| compound | space group | case | theory | remark | net moment [μB/atom] |
|---|---|---|---|---|---|
| MnCu4S5 (manganese copper sulfide) | I-4, #82 | (100)-oriented surface, 12.1 Å thick film | BEEF-vdW | - | 0.11 |
| Fe-Pd-Ni compound Fe4PdNi5 | Pmmm, #47 | (110)-oriented surface, 4.1 Å thick film | PBEsol+SOC | - | 1.56 |
| RbGeVCl6 | P312, #149 | (11-20)-oriented surface, 6.5 Å thick film | r2SCAN meta-GGA | - | 0.22 |
| InMnGaF6 (indium manganese gallium fluoride) | P312, #149 | - | r2SCAN+rVV10 | - | 0.56 |
| V5Te4 (vanadium telluride) | I4/m, #87 | - | HSE06 hybrid DFT | doubtful | 1.00 |
| LiFePb2O6 (lithium iron lead oxide) | - | (010)-cut slab, approximately 8 Å thick, indexed in the ordered unit cell, with Zr on the outermost Pb sites | HSE06 hybrid DFT | doubtful: the run may have ended in a false, metastable or unconverged electronic or spin state | 0.30 |
| Fe-Ni compound Fe2Ni5 | C2/c, #15 | (110)-oriented surface, 8.0 Å thick film | r2SCAN+rVV10 | - | 1.40 |
| SrMnGe | P4/nmm | (100) surface, 6.0 Å film | r2SCAN meta-GGA | - | 0.91 |
| MnAlSi (manganese aluminum silicide) | P4/nmm, #129 | (001)-oriented surface, 11.4 Å thick film | HSE06 hybrid DFT | - | 1.14 |
| Sr-La-Co compound SrLaCo | Cmcm, #63 | (100)-oriented surface, 5.9 Å thick film | r2SCAN meta-GGA | doubtful: a label or description may not fit the structure that was computed | 0.34 |
| VSn2 | P6422 | (11-20) surface, 11.3 Å film | DFT (PBEsol) | doubtful | 0.35 |
| Ta-Co compound TaCo3 | P63/mmc, #194 | (0001)-oriented surface, 6.2 Å thick film | DFT (PBEsol) | - | 0.58 |
| YScCr2O8 | I-4m2 | (100) surface, 10.4 Å film | DFT-LDA | - | 0.16 |
| IrCoCuAl | F-43m | (110) surface, 6.2 Å film | vdW-DF | - | 0.39 |
| UPTe | I4/mmm | (100) surface, 4.0 Å film | r2SCAN meta-GGA | - | 0.83 |
| Fe-Ga compound Fe3Ga2 | - | (10-11)-cut slab, about 8 Å thick, with molybdenum in place of the outermost iron | r2SCAN meta-GGA | - | 1.15 |
| Fe2Si (iron silicide) | P4/mmm, #123 | (101)-oriented surface, 10.5 Å thick film | vdW-DF2 | - | 0.91 |
| CrGeO4 | I41md | - | WC | - | 0.33 |
| Fe-Pd-Zn compound FePd2Zn | P4/mmm, #123 | - | DFT (PBEsol) | - | 0.83 |
| MnFe2Al3 | P4/mmm | - | PBEsol+SOC | - | 0.53 |
| Cr-Pd-Au compound CrPd3Au | C2/c, #15 | (110)-oriented surface, 8.6 Å thick film | r2SCAN meta-GGA | not the ground state | 0.77 |
| V2CdBr6 (vanadium cadmium bromide) | C2/m, #12 | - | MGGAC | - | 0.67 |
| NbMnFeAl | F-43m | (110) surface, 6.2 Å film | HISS | - | 1.23 |
| Zr-Ti-Sn compound ZrTiSn | I4/mmm, #139 | - | HSE06 hybrid DFT | - | 0.41 |
| CoNiCu3 | R3m | (11-20) surface, 5.0 Å film | HISS | - | 0.59 |
| CaCoF4 | I41/a | (001) surface, 10.9 Å film | HSE06 hybrid DFT | - | 0.50 |
| Cr-Co compound CrCo3 | Pm-3m, #221 | (111)-oriented surface, 4.0 Å thick film | r2SCAN meta-GGA | doubtful: the cells may be in different spin or electronic states, so their differences needn't come from the stated change | 0.37 |
| AgFeO2 | C2/c | (001) surface, 7.4 Å film | HISS | doubtful: the run may have ended in a false, metastable or unconverged electronic or spin state | 0.58 |
| SrRh2O6 (strontium rhodium oxide) | P-31m, #162 | (11-20)-oriented surface, 10.4 Å thick film | r2SCAN meta-GGA | - | 0.22 |
| alpha-Fe2O3 | - | (11-20)-oriented surface, 4.7 Å thick film | r2SCAN meta-GGA | - | 1.60 |
| Mn-Co compound MnCo5 | P4/mmm, #123 | (101)-oriented surface, 11.9 Å thick film | TASK | doubtful | 2.11 |
| SrCo2Ga2 | I4/mmm | (100) surface, 4.1 Å film | HISS | - | 0.71 |